Simulation summary

m-hafnia, point defect Ru_{i}, M_tot = 1 μ_B at q = -1, M_tot = 0 μ_B at q = -2
functional: HISS
remark: one charge is never the lowest (negative U); the host also self-traps holes; such values missed their lab check
photon energy of vertical emission on hole capture at charge -2, if radiative: 4.61 eV